- gas-phase dissociative ionization e⁻ + InH(NEtMe) → InH⁺ + NEtMe + 2 e⁻: r²SCAN-D4//ωB97X-D3(BJ) (remark: not checked against measurements) minimum energy thermochemically required for the reaction at 0 K 8.98 eV
- amorphous InGaZnO4 (cooled at 270 K/ps), O atom (bonded to 2 In and 1 Ga at 1.84 to 2.17 Å), defect-free, quenched sample 6: r²SCAN with semicore states (remark: such values missed their lab check; a learned potential made the glass) C_Q(¹⁷O) 4.81 MHz
- amorphous In-Zn-O with In:Zn = 1:1, interstitial H (charge 0; as H on metal; nearest metals Zn at 1.8 Å, Zn at 1.8 Å, In at 3.6 Å, In at 3.6 Å and Zn at 3.6 Å): r2SCAN (remark: not checked against measurements; a learned potential made the glass; this form is never the stable one in HSE06) In, Ga and H hyperfine-induced ESR width (SD of the full spectrum about its centre) 15.0 mT, standard deviation of the full EPR spectrum due to In, Ga and H hyperfine splittings excluding the largest-contributing nucleus 3.7 mT, spin participation ratio (as a fraction of a cell of about 160 atoms) 0.044
- gas-phase dissociation Ni(CO)2(SMe2) → Ni(CO)2 + Me2S: r²SCAN-D4//ωB97X-D3(BJ) (remark: not checked against measurements) D_0 1.36 eV
- Ag-doped Σ13 (510)[001] symmetric tilt grain boundary in fcc Cu, one impurity atom per 0.98 nm²: RPBE (remark: the same calculation in r2SCAN missed its lab check) solute binding energy at the most stable site relative to a substitutional site in bulk Cu, negative if bound -0.75 eV
- •O=Hf2 center near the interface of a-HfO2 with single-layer WS2, 1.2 Å into the a-HfO2 from interface 1: HSE06+D3(BJ) (remark: one site in one model; one charge is only metastable; the glass itself may hold the carrier; this method missed its lab check) (0/-1) charge transition level above the VBM of amorphous HfO2 0.88 eV, (0/-1) charge transition level below the CBM of amorphous HfO2 4.67 eV
- Al-doped 4H-SiC (P6₃mc, 1.56% of C sites substituted, 7.6×10²⁰ cm⁻³), neutral dopants periodically arranged on hexagonal sites (4 Si neighbors, symmetry 3m), undoped lattice constants from r2SCAN, SOC omitted: LAK on r²SCAN geometries (remark: not checked against measurements; another form is close in energy, and other methods may prefer it) theoretical mean energy of the lowest minority-spin impurity band in the gap (above the valence band edge) 1.07 eV, theoretical bottom of the lowest minority-spin impurity band in the gap (above the valence band edge) 1.03 eV, theoretical top of the lowest minority-spin impurity band in the gap (above the valence band edge) 1.08 eV, fractional occupancy of the lowest in-gap impurity band in the minority spin channel 100 %, share on Al of the lowest minority-spin impurity band in the gap 20 %, share of the lowest minority-spin intragap impurity band carried by the host atoms adjacent to the Al dopant 31 %
- SrAg5 [#191]: TASK (remark: not checked against measurements) spin-summed Fermi surface area 24.7 Å⁻², v_F (Fermi-surface average) 11.2 ×10⁵ m/s, g(E_F), electronic density of states per atom at the Fermi level 0.321 states/(eV atom)
- homogeneous gas reaction MoO2Br2 + SiH4 → MoH(O)(SiH3O)Br2 (addition route): ωB97X-D3(BJ) first reactant's Hirshfeld charge on molybdenum 0.83 e, R_Si–H (reacting bond in reactant 2) 1.48 angstrom, MBO of the reacting Si–H bond in reactant 2 0.96, Si Hirshfeld charge (reactant 2) 0.29 e
- monoclinic HfO2 [P21/c], In on Hf's site next to N on O's site, charge +3, at a 3-fold site of O, C1 symmetry, local vibrational mode: the 2nd highest of 2, an asymmetric O-N-O stretch: r2SCAN (remark: its lab check passed, but had no case like this) harmonic vibrational frequency 912 cm-1, harmonic vibrational frequency with the defect's ¹⁴N replaced by ¹⁵N 893 cm-1
- the reaction H2* → 2 H* on Ru(0001) precovered with 7.9 O per nm², 1.02 nm² cell: rev-vdW-DF2 r‡(H–H), breaking bond 1.26 angstrom, magnitude of the imaginary frequency at the transition state in the rigid-slab approximation 763 cm-1, net QTAIM charge on the adsorbate in the transition state -0.11 e, zero-point vibrational energy correction to the forward reaction barrier -0.09 eV
- CH3C(O)O(ads) → CH2C(O)O(ads) + H(ads) on the Ni(111) surface: optB88-vdW//rev-vdW-DF2 (remark: not checked against measurements) surface reaction energy ΔE, each adsorbate in its own cell 0.69 eV
- scission of chemisorbed SiHF into adsorbed SiF and adsorbed H on CsCl-type RuSi(110) with Ru/Si termination: harmonic transition-state theory on rev-vdW-DF2 (remark: this method missed its lab check on barriers) log10 of the rate constant of the forward reaction in s⁻¹ at 200 °C 6.6, log10 of the rate constant of the forward reaction in s⁻¹ at 300 °C 7.7, log10 of the rate constant of the forward reaction in s⁻¹ at 400 °C 8.6, log10 of the site-normalized backward rate constant in s⁻¹ at unit coverages, 300 °C 7.1
- the reaction SiH2* → SiH* + H* on Si/Ti-terminated C54-TiSi2(131) (axes a < b < c): optB88-vdW//rev-vdW-DF2 (remark: not checked against measurements) surface reaction energy ΔE, each adsorbate in its own cell 0.03 eV
- N absorbed interstitially just under the (111) surface of Al, energetically most favourable site up to 2.15 Å into the slab, at 2.0 N atoms per square nanometre: rev-vdW-DF2 (remark: this method missed its lab check on pure metals) E_abs = E(host + N) − E(host) − [E(NH3, gas) − 3/2 E(H2, gas)] -0.36 eV, energy relative to the adsorbed state N* 0.11 eV
- gas-phase reaction SiH4 + HF → SiH3F + H2: PBE0-D3(BJ) size of the imaginary frequency along the reaction coordinate at the transition state 1140 cm-1, transition-state F-H bond length (bond being broken) 1.215 angstrom, transition-state Si-H bond length (bond being broken) 1.698 angstrom, forming H-H bond length in the transition state 0.967 angstrom, R_TS(Si-F) for bond formation 1.941 angstrom
- (0001) face of beta-Si3N4 carrying 6.0 NH2 sites and 6.0 NH sites per nm², band of the twist of CH2 bonded to C and N (3 modes per cell) at the reacting site after the step N-H* + Hf(NEtMe)4 → N-Hf(NEtMe)3* + HNEtMe, lateral cell size 1.5 nm²: PBEsol (remark: such values missed their lab check in r2SCAN+rVV10; the product may have lower forms) harmonic vibrational frequency (intensity-weighted average) 1261 cm-1
- H-covered AlN(0001)-2×2 with N adatoms, reaction H* → H(g) (desorption of a radical) at a surface N adatom, 1.00 nm² cell: r²SCAN+rVV10 (remark: not checked against measurements) energy change on desorption 5.09 eV
- gas-phase reaction GeH3Cl → GeH2Cl + H: ωB97M-V//PBE0-D3(BJ) BDE at 298 K 343.5 kJ mol⁻¹, Δ_rG (298 K, 1 bar) 306 kJ mol⁻¹, Δ_rG (500 K, 1 bar) 280 kJ mol⁻¹, Δ_rG (700 K, 1 bar) 253 kJ mol⁻¹
- the reaction Ta(Cp)* → Ta* + (Cp)* on N-terminated ε-TaN(10-11): RPBE//rev-vdW-DF2 (remark: the saddle has no imaginary mode on a rigid slab) activation barrier relative to the adsorbed reactant 3.67 eV
- 2H-WS2 (P63/mmc) with a substitutional As_S density of 3.7×10²⁰ cm⁻³ (1% of the S sublattice), bulk layered compound, periodic impurities in the neutral charge state, lattice vectors from r2SCAN+rVV10 before doping, SOC off: TASK on r²SCAN+rVV10 geometries (remark: not checked against measurements) VBM shift upon doping, with host-core alignment 0.047 eV, Bloch character retained by the valence band edge 98 %, As character of the VBM 1.1 %, CBM shift upon doping, with host-core alignment 0.010 eV, Bloch character retained by the conduction band edge 98 %, projection of the CBM state onto As 0.1 %
- InAs:Ge (F-43m, N_Ge = 5.6×10²⁰ cm⁻³, 3.12% of As sites), neutral dopants in a periodic supercell, lattice constants fixed at the undoped r2SCAN+rVV10 values, without SOC: LAK on r²SCAN geometries (remark: not checked against measurements) E_VBM − E_F of the pure host at equal hole concentration with a homogeneous compensating background charge 0.175 eV
- fluorinated α-Al2O3(1-102), with 8.2 terminal F and 8.2 bridging F per nm², etch step *AlF3 + HF(g) → *AlF3-F + H (on 1 O) (HF splitting its H-F bond), periodic slab with a lateral area of 1.22 nm²: RPBE//r²SCAN+rVV10 (remark: not checked against measurements; the surface is metastable, as it has a lower form) initial-state adsorption energy E_ad (negative for binding) -0.92 eV
- gaseous MeOCH2CH2OMe⁺, doublet, cation of: 1,2-dimethoxyethane: ωB97X-D3(BJ) shortest C–H bond length 1.096 angstrom, r_max(C–H) 1.106 angstrom, shortest C–O bond length 1.336 angstrom, r_max(C–O) 1.443 angstrom, distance between bonded carbon atoms 1.706 angstrom